First-principles data

DFT (r2SCAN) run on [1-210](20-23) symmetric tilt GB (tilt axis, then GB plane) in hcp Hf finished: shortest Hf-Hf contact = 2.78 Å
DFT (r2SCAN) run on Σ67 (337)[1-10] symmetric tilt grain boundary in rock-salt HfN (remark: may depend on the cell's size) finished: minimum Hf-Hf separation = 3.07 Å, smallest Hf-N interatomic separation = 2.04 Å, minimum N-N separation = 2.88 Å